rhombohedral In₃Ga₃Al₂As₈ [No. 160] by DFT (r2SCAN) -> mass density 5.034 g cm⁻³, mean nearest-neighbour (NN) spacing 2.492 angstrom, lattice parameter a 4.124 angstrom, c-axis length 81.09 angstrom, avg. NN distance at the As site (4 neighbors) 2.530 angstrom
rhombohedral AlB₃Sb₄ [No. 160] by DFT (r2SCAN) -> mass density 5.463 g cm⁻³, mean nearest-neighbour (NN) spacing 2.323 angstrom, lattice parameter a 3.854 angstrom, c-axis length 38.74 angstrom, avg. 1NN shell distance (Sb site) 2.327 angstrom
orthorhombic Rh₃Ag [No. 65] by DFT (r2SCAN) -> mass density 11.93 g cm⁻³, mean nearest-neighbour (NN) spacing 2.714 angstrom, lattice parameter a 5.488 angstrom, unit-cell parameter b 7.785 angstrom, c-axis length 2.714 angstrom, avg. NN distance at the Rh site (12 neighbors) 2.737 angstrom
tetragonal Rb₂TaSCl₅ [No. 107] by hybrid DFT (HSE06) -> mass density 3.431 g cm⁻³, mean nearest-neighbour (NN) spacing 2.637 angstrom, lattice parameter a 7.136 angstrom, c-axis length 10.67 angstrom, avg. 1NN shell distance (Cl site) 2.437 angstrom
monoclinic InGa₃Al₂P₄As₂ [No. 8] by DFT (r2SCAN) -> mass density 4.096 g cm⁻³, mean nearest-neighbour (NN) spacing 2.389 angstrom, lattice parameter a 20.57 angstrom, unit-cell parameter b 3.966 angstrom, c-axis length 6.869 angstrom, cell angle beta (conventional cell) 109.5 degrees
rhombohedral ZrTi₃S₈ [No. 166] by DFT (r2SCAN) -> mass density 3.280 g cm⁻³, mean nearest-neighbour (NN) spacing 2.446 angstrom, lattice parameter a 6.965 angstrom, c-axis length 17.76 angstrom, mean bond length at the Ti site for 6-fold coordination 2.437 angstrom, mean bond length at the Zr site for 6-fold coordination 2.549 angstrom
tetragonal AlPSe₄ [No. 82] by DFT (r2SCAN) -> mass density 3.868 g cm⁻³, mean nearest-neighbour (NN) spacing 2.251 angstrom, lattice parameter a 5.910 angstrom, c-axis length 9.191 angstrom, avg. NN distance at the Se site (2 neighbors) 2.315 angstrom
tetragonal Ca₆MgCd₃Al₂ [No. 107] by DFT (r2SCAN) -> mass density 3.298 g cm⁻³, mean nearest-neighbour (NN) spacing 3.268 angstrom, lattice parameter a 5.368 angstrom, c-axis length 22.92 angstrom, mean bond length at the Mg site for 14-fold coordination 3.547 angstrom, mean bond length at the Cd site for 14-fold coordination 3.526 angstrom
PtIrSi [F-43m] by DFT (r2SCAN) -> mass density 15.34 g cm⁻³, mean nearest-neighbour (NN) spacing 2.444 angstrom, lattice parameter a 5.644 angstrom, avg. NN distance at the Ir site (4 neighbors) 2.444 angstrom
trigonal Li₂InO₂F [No. 164] by DFT (r2SCAN) -> mass density 4.901 g cm⁻³, mean nearest-neighbour (NN) spacing 2.142 angstrom, lattice parameter a 3.124 angstrom, c-axis length 7.206 angstrom, avg. NN distance at the In site (6 neighbors) 2.179 angstrom
cubic Ca₄Co [No. 221] by DFT (r2SCAN) -> mass density 2.151 g cm⁻³, mean nearest-neighbour (NN) spacing 2.995 angstrom, lattice parameter a 5.532 angstrom, avg. NN distance at the Co site (6 neighbors) 2.766 angstrom
Al3BSb4 [R3m] by DFT (r2SCAN) -> mass density 4.496 g cm⁻³, mean nearest-neighbour (NN) spacing 2.527 angstrom, lattice parameter a 4.212 angstrom, c-axis length 41.74 angstrom, avg. 1NN shell distance (Sb site) 2.585 angstrom
monoclinic SrCaHg₄ [No. 8] by DFT (PBEsol) -> mass density 9.971 g cm⁻³, mean nearest-neighbour (NN) spacing 3.022 angstrom, mean bond length at the Ca site for 14-fold coordination 3.439 angstrom, mean bond length at the Sr site for 14-fold coordination 3.448 angstrom
trigonal Ni₉InSb₂ [No. 164] by DFT (r2SCAN) -> mass density 9.788 g cm⁻³, mean nearest-neighbour (NN) spacing 2.590 angstrom, lattice parameter a 5.219 angstrom, c-axis length 6.376 angstrom, mean bond length at the In site for 12-fold coordination 2.615 angstrom, mean bond length at the Sb site for 12-fold coordination 2.604 angstrom
Y3AuAl3Ge2 [P-62m] by DFT (r2SCAN) -> mass density 6.279 g cm⁻³, mean nearest-neighbour (NN) spacing 2.783 angstrom, lattice parameter a 7.036 angstrom, c-axis length 4.255 angstrom, avg. NN distance at the Au site (9 neighbors) 2.770 angstrom
monoclinic Zn₂Pb₂AsP₂Sb [No. 5] by DFT (r2SCAN) -> mass density 6.258 g cm⁻³, mean nearest-neighbour (NN) spacing 2.497 angstrom, lattice parameter a 13.44 angstrom, unit-cell parameter b 5.934 angstrom, c-axis length 5.954 angstrom, cell angle beta (conventional cell) 116.1 degrees
monoclinic Cs₂RbKClF₃ [No. 6] by DFT (r2SCAN) -> mass density 3.630 g cm⁻³, mean nearest-neighbour (NN) spacing 2.833 angstrom, lattice parameter a 7.353 angstrom, unit-cell parameter b 4.266 angstrom, c-axis length 7.408 angstrom, cell angle beta (conventional cell) 108.1 degrees
cubic Mo₃In [No. 223] by DFT (r2SCAN) -> mass density 10.14 g cm⁻³, mean nearest-neighbour (NN) spacing 2.620 angstrom, lattice parameter a 5.091 angstrom, avg. NN distance at the In site (12 neighbors) 2.846 angstrom
cubic MgY₃N [No. 221], +1.5% (001) biaxial strain by DFT (r2SCAN) -> mass density 4.282 g cm⁻³, mean nearest-neighbour (NN) spacing 2.646 angstrom, shortest center-to-vertex distance in the Mg coordination polyhedron 3.456 angstrom, longest center-to-vertex distance in the Mg coordination polyhedron 3.502 angstrom, out-of-plane strain normal to (001) -1.180 %
orthorhombic ZrTi₅AgIn [No. 25] by DFT (r2SCAN) -> mass density 6.348 g cm⁻³, mean nearest-neighbour (NN) spacing 2.659 angstrom, lattice parameter a 5.234 angstrom, unit-cell parameter b 5.261 angstrom, c-axis length 5.255 angstrom, mean bond length at the Zr site for 14-fold coordination 3.064 angstrom
Zr4InGa [C2/m] by DFT (r2SCAN) -> mass density 7.093 g cm⁻³, mean nearest-neighbour (NN) spacing 2.982 angstrom, lattice parameter a 10.60 angstrom, unit-cell parameter b 3.293 angstrom, c-axis length 7.942 angstrom, cell angle beta (conventional cell) 111.9 degrees
tetragonal BaCdCuAs₂ [No. 119] by DFT (r2SCAN) -> mass density 6.511 g cm⁻³, mean nearest-neighbour (NN) spacing 2.802 angstrom, lattice parameter a 4.263 angstrom, c-axis length 13.00 angstrom, avg. NN distance at the Cd site (4 neighbors) 2.639 angstrom
triclinic CdZrPbO₅ [No. 2] by DFT (r2SCAN) -> mass density 7.330 g cm⁻³, mean nearest-neighbour (NN) spacing 2.102 angstrom, lattice parameter a 5.501 angstrom, unit-cell parameter b 6.292 angstrom, c-axis length 7.591 angstrom, avg. NN distance at the Cd site (6 neighbors) 2.346 angstrom
CsFeF6 [R-3m] by hybrid DFT (HSE06) -> mass density 3.423 g cm⁻³, lattice parameter a 7.968 angstrom, c-axis length 8.012 angstrom
rhombohedral titanium diselenide (TiSe₂) [No. 160] by r²SCAN+D3(BJ) -> mass density 5.174 g cm⁻³, mean nearest-neighbour (NN) spacing 2.565 angstrom, lattice parameter a 3.480 angstrom, c-axis length 18.89 angstrom, avg. NN distance at the Ti site (6 neighbors) 2.566 angstrom; vs expt.: TiSe2 (hexagonal, P-3m1): density 5.26 g/cm³
tetragonal LaIrGe₂Sn [No. 107] by DFT (r2SCAN) -> mass density 9.098 g cm⁻³, mean nearest-neighbour (NN) spacing 2.664 angstrom, lattice parameter a 4.587 angstrom, c-axis length 10.33 angstrom, avg. NN distance at the Ir site (5 neighbors) 2.488 angstrom
orthorhombic MnNi [No. 65] by DFT (PBEsol) (remark: doubtful) -> mass density 8.509 g cm⁻³, mean nearest-neighbour (NN) spacing 2.459 angstrom, lattice parameter a 3.590 angstrom, unit-cell parameter b 10.74 angstrom, c-axis length 3.451 angstrom, avg. NN distance at the Ni site (12 neighbors) 2.504 angstrom
RbNaO6 [C2/m] by DFT (r2SCAN) -> mass density 2.816 g cm⁻³, mean nearest-neighbour (NN) spacing 1.616 angstrom, lattice parameter a 6.825 angstrom, unit-cell parameter b 5.428 angstrom, c-axis length 6.533 angstrom, cell angle beta (conventional cell) 94.86 degrees
BaZn2Sn [R-3m] by DFT (r2SCAN) -> mass density 5.880 g cm⁻³, mean nearest-neighbour (NN) spacing 2.946 angstrom, lattice parameter a 4.618 angstrom, c-axis length 17.74 angstrom, avg. NN distance at the Zn site (10 neighbors) 3.178 angstrom
tetragonal AuAlSe₂ [No. 84] by DFT (r2SCAN) -> mass density 5.415 g cm⁻³, mean nearest-neighbour (NN) spacing 2.432 angstrom, lattice parameter a 6.099 angstrom, c-axis length 6.296 angstrom, avg. NN distance at the Au site (2 neighbors) 2.435 angstrom
tetragonal Cs₄Na₃LiSe₄ [No. 121] by DFT (r2SCAN) -> mass density 3.915 g cm⁻³, mean nearest-neighbour (NN) spacing 3.120 angstrom, lattice parameter a 6.976 angstrom, c-axis length 16.09 angstrom, mean bond length at the Na site for 4-fold coordination 2.920 angstrom, mean bond length at the Li site for 4-fold coordination 2.810 angstrom
monoclinic Ti₄SiO [No. 10] by DFT (PBEsol) -> mass density 4.730 g cm⁻³, mean nearest-neighbour (NN) spacing 2.156 angstrom, lattice parameter a 4.398 angstrom, unit-cell parameter b 2.845 angstrom, c-axis length 6.855 angstrom, cell angle beta (conventional cell) 105.4 degrees